According to MACE-MPA-0 (machine-learned potential), ZrTi2Re8Al [P3m1] has an elastic-constant Debye temperature T<sub>D</sub> of 312.8 K.

At the GGA-PBEsol level, a (001) thin film of Ba<sub>2</sub>PdGa<sub>2</sub> (slab thickness of about 11 Å, indexed in the ordered cell, Ga atoms nearest the surface replaced with In) shows a mean NN distance of 2.937 Å, a vertical distance between the top and bottom atoms of 8.428 Å and a nearest-neighbor distance between a substituted site and the rest of the film of 2.785 Å.

At the optB86b-vdW level, Ir<sub>2</sub>Rh(001) [I4<sub>1</sub>/amd] (17.2 Å thick film) shows an average DOS within approximately ±0.2 eV of the Fermi level of 1.105 states/eV per atom.

According to r2SCAN+D3(BJ)-ATM, LaYPt<sub>2</sub>(010) [Amm2] (5.7 Å thick film) has an average DOS within approximately ±0.2 eV of the Fermi level of 0.748 states/eV per atom.

According to r²SCAN, substitutional magnesium on the palladium site (MgPd) (site 1 of 2) in D022 TaPd<sub>3</sub> [I4/mmm] (1 in every 27 substituted) has an average DOS within approximately ±0.4 eV of the Fermi level of 0.393 states/eV per atom.

According to LDA, Pb<sub>5</sub>SnS<sub>6</sub>(010) [C2/m] (12.5 Å thick film) (remark: doubtful: it includes the strain energy of another functional's geometry) has a surface formation energy of 0.5 J/m2.

According to rVV10, a neutral vacant selenium site (Va<sub>Se</sub>) (site 2 of 2) in Mo<sub>3</sub>VS<sub>6</sub>Se<sub>2</sub> [Cm] (24-atom cell, chemical potentials of the pure elements) has a formation energy E<sub>f</sub> of 2.6 eV.

At the PBE0@PBE level, the (001) face of chlorargyrite (AgCl) (16.3 Å thick film) shows a calculated minimum vertical band gap of 4.568 eV. Experimentally, bulk AgCl (Fm-3m) has a smallest direct gap of 5.15 eV.

According to HSE06, Ga<sub>5</sub>N<sub>3</sub>Se<sub>3</sub> [Pmm2] has a calculated band gap of 0.0 eV.

At the PBEsol+D3(BJ) level, a neutral mercury antisite on the strontium site (HgSr) in SrHgO<sub>2</sub> [R-3m] (28-atom cell, chemical potentials of the pure elements) (remark: doubtful: it includes the strain energy of another functional's geometry) shows a formation energy E<sub>f</sub> of 6.2 eV.

At the r²SCAN level, A15 Ta<sub>3</sub>Au [Pm-3n] shows a length of lattice vector a of 5.216 Å. In experiments on Ta3Au (Pm-3n), a = 5.224 Å (A15).

At the HSE06 level, Be substituting for Mg in geikielite (MgTiO3) [R-3] (1 in 8) shows a calculated widest gap in the density of states around E<sub>F</sub> of 5.159 eV and a calculated HOMO-LUMO gap of 5.159 eV. As measured, undoped MgTiO3 (geikielite, R-3) has a band gap of 3.7 eV.